[r2SCAN+D3(BJ)] ZrGeSeTe3 in Cmc2_1, No. 36, 2D slab, 1 layer: E_f = -0.62 eV/atom